compound  space group  case  method  result  experimental value
rocksalt TiN  -  (110) face, 6.0 Å film  DFT (PBE)  work function 3.28 eV  TiN (Fm-3m): work function 3.74 eV (approximate value)
GaSn  I4̄m2, #119  -  DFT (PBE)  cell volume per atom 23.8 Å^3/atom  -